Simulation summary

## rhombohedral ZrTiNb₂N₄ (R3m), +2% biaxial strain in the (0001) plane
DFT-PBEsol results
D(E) averaged from about 0.2 eV below to about 0.2 eV above E_F: 0.404 states/eV per atom
mean in-plane stress (negative in compression): 9.072 GPa

## orthorhombic PtNi₅ (Pmmm), -2% uniaxial strain along [001]
DFT-PBEsol results
D(E) averaged from about 0.2 eV below to about 0.2 eV above E_F: 1.661 states/eV per atom
spin polarization near the Fermi level: -75.68 %
highest spin moment of any atom: 0.686 Bohr magnetons

## tetragonal La₂MnCoSi₂ (P4̄m2), -1% biaxial strain in the (001) plane
DFT-PBE results
D(E) averaged from about 0.2 eV below to about 0.2 eV above E_F: 0.881 states/eV per atom
spin polarization near the Fermi level: -51.39 %
highest spin moment of any atom: 1.354 Bohr magnetons
strain energy per atom: 1.222 meV atom⁻¹
mean in-plane stress (negative in compression): -1.167 GPa

## tetragonal Pb₃C₂Ge (I4̄m2)
DFT-PBEsol results
D(E) averaged from about 0.2 eV below to about 0.2 eV above E_F: 0.249 states/eV per atom

## monoclinic Pd₃NiGe₂Si₂ (Pm), +1% biaxial strain in the (001) plane
DFT-PBEsol results
D(E) averaged from about 0.2 eV below to about 0.2 eV above E_F: 0.257 states/eV per atom
strain energy per atom: 1.925 meV atom⁻¹
mean in-plane stress (negative in compression): 2.152 GPa

## MoPtS4 (P-6m2)
rev-vdW-DF2 results
D(E) averaged from about 0.2 eV below to about 0.2 eV above E_F: 0.514 states/eV per atom

## tetragonal FeMn₃Zn₄ (P4/mmm), +3% biaxial strain in the (001) plane, other dimensions held
DFT-PBEsol results
D(E) averaged from about 0.2 eV below to about 0.2 eV above E_F: 0.670 states/eV per atom
spin polarization near the Fermi level: -44.70 %
highest spin moment of any atom: 2.892 Bohr magnetons
strain energy per atom: 17.99 meV atom⁻¹
mean in-plane stress (negative in compression): 7.159 GPa

## cubic PtAg₃ (Pm3̄m)
DFT (r2SCAN) results
remark: doubtful
D(E) averaged from about 0.2 eV below to about 0.2 eV above E_F: 0.266 states/eV per atom

## MoReS₄, sheet, -1.6% biaxial strain in its plane
DFT-PBE results
remark: doubtful: the average over energy may be far from the value at the Fermi level itself, and can even change the other way
D(E) averaged from about 0.2 eV below to about 0.2 eV above E_F: 0.493 states/eV per atom

## TiWO4 (I-4m2), -1.5% biaxial strain in the (001) plane
r2SCAN+rVV10 results
D(E) averaged from about 0.2 eV below to about 0.2 eV above E_F: 0.263 states/eV per atom

## Au5CuSn2 (Pmm2)
DFT (r2SCAN) results
D(E) averaged from about 0.2 eV below to about 0.2 eV above E_F: 0.280 states/eV per atom

## Ni4Sn3Si (Pm), +3% biaxial strain in the (010) plane
WC results
D(E) averaged from about 0.2 eV below to about 0.2 eV above E_F: 0.347 states/eV per atom